We ran B2GP-PLYP-D3(BJ)//ωB97X-D3(BJ) on the gas-phase dissociative ionization e⁻ + AlH2Et → AlHEt⁺ + H + 2 e⁻ (remark: not checked against measurements) and found that its thermochemical onset at 0 K is 9.98 eV.

We ran PBE0-D3(BJ)//ωB97X-D3(BJ) on the gas-phase dissociative ionization e⁻ + Ni(MeCp)(allyl) → Ni(MeCp) + allyl⁺ + 2 e⁻ (remark: not checked against measurements) and found that its thermochemical onset at 0 K is 11.16 eV.

When the formation of Mo(HF)N* from Mo(NH)F* on the Mo/N-terminated (001) surface of β-Mo2N is calculated with rev-vdW-DF2 (remark: this method missed its lab check; the barrier may be far too high, as the path may not begin at the reactant's lowest pose), the activation energy (E_a) relative to the adsorbed reactant state is 2.39 eV.

When an antiparallel bilayer of HfS2 with its upper layer shifted 1/6 of the cell's long diagonal from AbC CbA stacking (under a vertical pressure of 8 GPa, sites lettered from the bottom, anions in capitals, AbC AcB is at 1/3) is calculated with r²SCAN+rVV10 (remark: not checked against measurements), the enthalpy difference ΔH with respect to the AbC AcB stacking order is 174.16 meV per unit cell, the vdW gap d_vdW (atomic plane to atomic plane) is 2.778 Å and the dipole potential step (upper vacuum relative to lower vacuum) is 14.8 mV.

We ran PBEsol ΔSCF on r²SCAN+rVV10 geometries on a surface Mo atom (bonded to H and 10 Mo; level with the adsorbate-free surface's top heavy atom; one of 3 alike) beside reacted SiH4 (split into SiH (on Mo) and 3 × H (on Mo)) on bare Mo(110) (coverage 0.89 per nm²) (remark: its lab check passed, but had no case like this; other products may be lower) and found that its Mo 3d5/2 XPS peak position on a Fermi-referenced binding-energy scale calibrated with one measured line is 227.69 eV and its Mo 3d5/2 binding energy shift relative to the substrate peak is -0.20 eV.

We ran HSE06 + transition-state theory with r²SCAN prefactors on oxygen vacancy (V_O) in amorphous indium gallium zinc oxide with In:Ga:Zn = 10:1:1 (mean value over the sites) (remark: a learned potential made the glass; not checked against measurements) and found that its log10 vacancy hopping rate [s⁻¹], lowest-E_a jump, charge +2, 100 °C is 6.3, its log10 vacancy hopping rate [s⁻¹], lowest-E_a jump, charge +2, 250 °C is 8.2 and its log10 vacancy hopping rate [s⁻¹], lowest-E_a jump, charge +2, 400 °C is 9.3.

We ran ωB97M-V//r²SCAN+rVV10 on the reaction O-H* + TiCl4 → O-TiCl3* + HCl (first ligand exchange) on hydroxylated wurtzite ZnO(10-10), with 3.0 terminal OH, 3.0 bridging OH and 3.0 H2O per nm² (1.34 nm² cell) (remark: not checked against measurements; other bonds change too) and found that its adsorption energy prior to reaction, negative for binding is -1.74 eV, its energy of reaction between isolated reactants and isolated products is -1.20 eV, its reaction energy to the adsorbed product state, referenced to the separated reactants, before desorption is -1.56 eV and its product desorption energy is 0.36 eV.

We ran hybrid DFT (HSE06) on a single absorbed water molecule in amorphous InGaZnO4 (as H2O or 2 OH) (Fermi level at the conduction band minimum, against water vapour) (remark: a learned potential made the glass; not checked against measurements, and a related check on crystals missed; without dispersion) and found that its standard deviation over sites beside voids of the formation energy (charge 0, as two hydroxyls) is 0.31 eV and its standard deviation over sites beside voids of the formation energy (charge 0, as a whole molecule) is 0.22 eV.